Simulation summary

According to HSE06+BSE, wolframite-type ScTaO4 has an E_b (lowest direct exciton) of 0.663 eV, a lowest bright exciton energy of 5.310 eV and a BSE refractive index at 589 nm of 2.260.
At the r2SCAN level, the Y-Ru-Cu compound YRuCu (space group Imma, orthorhombic) (+2% biaxial strain in the (001) plane, other dimensions held) shows an electronic density of states near the Fermi level (within about 0.2 eV) of 0.634 states/eV per atom, an E_strain of 12.89 meV/atom and an average in-plane normal stress (+ tensile, − compressive) of 5.742 GPa.